Computed values

Q: What does r²SCAN give for ThCoH<sub>4</sub> (F-43m)?
A: The cohesive energy is 3.64 eV/atom.

Q: What does r²SCAN give for LaBiNb2O8 (C2)?
A: The cohesive energy is 6.28 eV/atom.